| Compound | Space group | System | Theory | Remark | Result |
|---|---|---|---|---|---|
| HfO2 | Pca2_1, no. 29 | C_O–Sc_Hf center, charge 0, spin 1/2, on the O site with 3 Hf at a mean 2.10 Å, about C1 symmetry, nucleus: C with 1 O at 1.42 Å, 1 Sc at 2.21 Å and 3 Hf at 2.21 to 2.75 Å, part of the defect and with the most spin | HSE06 | this charge is never the stable one; the electron may be partly the host's own | principal ¹³C hyperfine value (smallest in size) -16.7 MHz; principal ¹³C hyperfine value (middle in size) -21.3 MHz; principal ¹³C hyperfine value (largest in size) 151 MHz; core-polarization part of the isotropic ¹³C hyperfine coupling -63.5 MHz |
| uncovered (110) face of molybdenum | - | band of the antisymmetric deformation of CH3 bonded to O (2 modes per cell) at the reacting site before the step OMe* → H2C=O* + H* (earlier: OMe is adsorbed alone), 1.1 nm² supercell | rev-vdW-DF2 | not checked against measurements | infrared intensity (per cell, field normal to the surface) 0.0 km/mol |
| hydroxyl-covered (0001) face of hexagonal La2O3 with an areal density of 10.0 OH nm⁻² | - | reaction O-TiCl3* + H2O → O-TiCl2(OH)* + HCl (co-reactant's ligand exchange; following O-H* + TiCl4 → O-TiCl3* + HCl; the grafted Ti is bonded to one O and two OH of the surface), surface cell area 1.20 nm² | transition-state theory on HSE06-D3(BJ)//r2SCAN+rVV10 | r2SCAN+rVV10 missed its lab check on barriers; the barrier may be largely the molecule's release from another site; the products lie above the transition state | log10 of the rate of crossing the barrier in s⁻¹ (from the gas at 1 Torr, per free site, 200 °C) 2.8; log10 of the rate of crossing the barrier in s⁻¹ (from the gas at 1 Torr, per free site, 300 °C) 2.8; log10 of the rate of crossing the barrier in s⁻¹ (from the gas at 1 Torr, per free site, 400 °C) 2.9; log10 of the rate constant of crossing the barrier in s⁻¹ (from the adsorbed state, 100 °C) 1.3; log10 of the rate constant of crossing the barrier in s⁻¹ (from the adsorbed state, 200 °C) 4.0; log10 of the rate constant of crossing the barrier in s⁻¹ (from the adsorbed state, 300 °C) 5.7 |
| hydroxylated (101) face of α-cristobalite (SiO2) bearing 4.9 Q³ silanols per nm² | - | etch step (*O)SiF2(CH3) + H2O(g) → *OH + SiF2(CH3)(OH)(g) (H2O breaking the last Si-O back bond), 1.63 nm² supercell | rev-vdW-DF2//r2SCAN+rVV10 | not checked against measurements | adsorption energy before reaction (negative if bound) -0.64 eV; reaction energy (from the separated reactants to the separated products) 0.30 eV; reaction energy (from the separated reactants to the adsorbed products, before desorption) -0.35 eV; desorption energy of the gaseous product 0.65 eV |
| SiGe (F-43m) with Zn on 1.56% of the Si sites (3.7×10²⁰ cm⁻³) | - | ordered alloy, periodic array of neutral dopants, at the undoped r2SCAN lattice, no spin-orbit coupling | LAK on r2SCAN geometries | not checked against measurements | number of free holes per dopant 2 |
| galena (PbS) | - | point defect Cl_S | r2SCAN+rVV10 | - | Bader charge of the Cl atom (defect charge +1) -0.72 e |
| bare Si(111), with adatoms and rest atoms (2×2) | - | C atom (bonded to H and 2 C; C-C 1.34 to 1.48 Å; one of 2 alike) of intact adsorbed aniline, surface coverage 0.65 nm⁻² | PBEsol ΔSCF on r2SCAN+rVV10 geometries | not checked against measurements; the real surface's full reconstruction is left out; less sure, as electrons probably drifted into a level that the hole pulls down | core-level C 1s binding-energy shift (relative to C bonded to H and 2 C in gaseous aniline, a mean over 2 such atoms) -1.05 eV |
| amorphous mixed oxide of indium, gallium and zinc in the atomic proportions 1:3:2 | - | O atom (neighbours Ga at 1.92 Å (which has 4 O), Ga at 2.02 Å (4 O), Zn at 2.04 Å (4 O), Zn at 2.14 Å (4 O)), defect-free, melt-quenched sample 8, broadened by 1 eV, energy scale aligned to the experimental peak of ZnO | LAK with a full core hole on r2SCAN geometries | such values missed their lab check; a learned potential made the glass | onset of the O K-edge absorption (where the cross-section reaches 0.25 Mb) 532.80 eV; centroid of the O K-edge absorption (over 528 to 548 eV) 538.24 eV; peak energy of the O K-edge absorption (1st of 2 peaks) 534.5 eV; peak energy of the O K-edge absorption (2nd of 2 peaks) 544.6 eV |
| the aqueous reaction S(O)2(OH)(OOH) + SiH(SiH3)2(OSiH3) → H2SO4 + Si(OH)(SiH3)2(OSiH3) | - | undissociated molecules at 1 mol/L in pure water, no explicit solvent | PBE0-D3(BJ)/SMD//B3LYP-D4 | checked against only a few measurements | Gibbs energy of reaction at 25 °C -445.5 kJ/mol |
| (110) surface of germanium with every outermost atom terminated by a single fluorine atom | - | etch step (*Ge)(*GeF)2GeF + HCl(g) → (*Ge)(*GeF)GeClF + *GeHF (HCl breaking the Ge-Ge chain bond), 1.36 nm² supercell | transition-state theory on r2SCAN+rVV10 | this method missed its lab check on barriers | log10 of the rate of crossing the barrier in s⁻¹ (from the gas at 1 Torr, per free site, 25 °C) -20.1; log10 of the rate of crossing the barrier in s⁻¹ (from the gas at 1 Torr, per free site, 250 °C) -10.4; log10 of the rate of crossing the barrier in s⁻¹ (from the gas at 1 Torr, per free site, 600 °C) -5.0; log10 of the rate constant of crossing the barrier in s⁻¹ (from the adsorbed state, 25 °C) -15.8; log10 of the rate constant of crossing the barrier in s⁻¹ (from the adsorbed state, 250 °C) -3.8; log10 of the rate constant of crossing the barrier in s⁻¹ (from the adsorbed state, 600 °C) 2.6 |
| aqueous cleavage of the Si-Sb bond of SiH2(OH)-SbH2 (a cluster model of antimony-doped silicon) by HF2⁻ with NH4⁺ | - | 1 M pre-complexed etchant, +3 explicit H2O, associative route | ωB97M-V/SMD//B3LYP-D4 | this method missed its lab check | gas-phase electronic part of the Gibbs energy barrier at 25 °C -27.7 kJ/mol; continuum solvation part of the Gibbs energy barrier at 25 °C 14.6 kJ/mol; zero-point part of the Gibbs energy barrier at 25 °C 9.2 kJ/mol; thermal enthalpy part of the Gibbs energy barrier at 25 °C -1.5 kJ/mol; entropic (-TΔS) part of the Gibbs energy barrier at 25 °C 54.1 kJ/mol |
| AlN | - | point defect Re_Al, total magnetic moment 1 μB for q = +3 and 2 μB for q = +2 | r2SCAN | such values missed their lab check | emission width at 0 K (electron capture at charge +3) 0.55 eV |
| amorphous In-Ga-Zn oxide (In:Ga:Zn = 2:1:3) | - | Ga atom (bonded to 4 O; to 5 O without the defect; 2.32 Å from the defect) at an O vacancy (charge 0; the missing O was bonded to 1 In, 1 Ga and 2 Zn; nearest metals Zn at 1.6 Å, Zn at 1.6 Å, In at 2.0 Å, Ga at 2.3 Å and Zn at 3.3 Å) | LAK on r2SCAN geometries | such values missed their lab check; a learned potential made the glass | quadrupole coupling C_Q of ⁷¹Ga -23.4 MHz |
| monoclinic ZrO2 | - | Cl_O–Nb_Zr center, charge 0, spin 1, on the O site with 3 Zr at a mean 2.09 Å, about C1 symmetry, nucleus: Nb with 6 O at 2.11 to 2.24 Å and 1 Cl at 2.36 Å, part of the defect and with the most spin | PBEsol on HSE06 geometries | - | net spin on the atom (in its Voronoi cell) 1.231 electrons |
| wurtzite AlN co-doped with Mg (6.25% of cation sites) and W (2.08% of cation sites) | - | fully relaxed, one Al44Mg3WN48 SQS, uniform switching through the layered hexagonal (P6_3/mmc) structure | r2SCAN+rVV10 | - | volume per cation site (at the transition state) 19.97 Å³; c/a ratio (at the transition state) 1.307; calculated band gap (at the transition state) 1.3 eV |
| sphalerite (ZnS) | - | point defect H_i, total magnetic moment 0 μB for q = +1 and 1 μB for q = 0 | r2SCAN | one charge is never the lowest (negative U); this method missed its lab check | transition level above valence band (+1/0) 2.16 eV; transition level below conduction band (+1/0) 0.55 eV |
| CdSe | P63mc | Ga on Cd's site at the I2 stacking fault on (0001), charge +1 | HSE06 on r2SCAN geometries (VASP) | not checked against measurements; uncertain by about 0.01 eV from the potential step across the fault | segregation energy (on the site nearest the fault plane, negative if bound, from the side of the polar fault on which the guest's energy is lower) 0.022 eV; segregation energy (on the lowest site near the fault, negative if bound, from the side of the polar fault on which the guest's energy is lower) -0.005 eV |
| decomposition of adsorbed CH2CCHC to adsorbed CH2C and adsorbed CHC on Ir(111) with 3.9 preadsorbed O atoms per nm² | - | 1.03 nm² surface supercell | harmonic transition-state theory on optB88-vdW//rev-vdW-DF2 | the same calculation in rev-vdW-DF2 missed its lab check on clean surfaces' barriers | log10 of the forward rate constant in s⁻¹ (200 °C) -1.1; log10 of the forward rate constant in s⁻¹ (300 °C) 1.5; log10 of the forward rate constant in s⁻¹ (400 °C) 3.4; log10 of the backward rate constant in s⁻¹ (300 °C, per site at unit coverages) 5.1 |
| aqueous conversion of [Ce(C3H6NO2)(H2O)7]²⁺ (capped square antiprismatic, doublet, ligand bound by 1 amine N and 1 carboxyl O) to [Ce(C3H6NO2)(H2O)8]²⁺ (tricapped trigonal prismatic, doublet, ligand bound by 1 carboxyl O) | - | balanced by liquid water; ligand, in any protonation state: L-alaninate | ωB97M-V/SMD//B3LYP-D4 with no outer waters | not checked against measurements | standard Gibbs energy change at 25 °C 19.9 kJ/mol |
| H_i near HfO2/In-terminated InP(001) | - | 1.3 Å into the InP from interface 2, the lower cation-terminated (001) face of InP against HfO2, bonded to 1 O at charge +1, bonded to 1 Hf + 1 In at charge -1, Fermi level at the VBM of InP, against H2 molecules | HSE06 | one site in one model; its depth differs with its charge; not checked against measurements | formation energy (charge +1) -1.56 eV; formation energy (charge -1) 2.46 eV |
| unpassivated β-Ga2O3(010) | - | reaction H2 → H* + H* (dissociative adsorption), surface cell area 1.37 nm² | r2SCAN+rVV10 | not checked against measurements; a product with both H on O may be much lower | reaction energy (from the separated reactants to the product) -1.06 eV |
| elementary step NH3(ads) + Cl(ads) → NH2(ads) + HCl(ads) on C54-TiSi2(131) (Si/Ti termination, axes a < b < c) | - | - | optB88-vdW//rev-vdW-DF2 | the same calculation in rev-vdW-DF2 missed its lab check; freeing the products takes more than this barrier; a reactant or product has no intact minimum | activation barrier from the separately adsorbed reactants 2.22 eV |
| non-crystalline In-Ga oxide of metal composition In:Ga = 1:1 | - | O atom (bonded to 3 In; 3.82 Å from the defect) at an O vacancy (charge +2; the missing O was bonded to 3 In and 1 Ga; nearest metals In at 2.4 Å, In at 2.4 Å, Ga at 2.5 Å, In at 2.6 Å and Ga at 3.1 Å) | r2SCAN | such values missed their lab check; a learned potential made the glass; includes a lasting rearrangement of the glass | quadrupole coupling C_Q of ¹⁷O 3.22 MHz; field-gradient asymmetry η 0.61 |
| bare Co(0001) | - | O atom (in C11H10Co2O5; bonded to C; O-C 1.18 Å) of the adsorbed product of the step CCTBA → CO* + C11H10Co2O5* (CCTBA dissociates at its Co-C bond), coverage 1.19 per nm² | r2SCAN+rVV10 | the product may have lower forms | height above the adsorbate-free surface's top heavy atom 2.5 Å |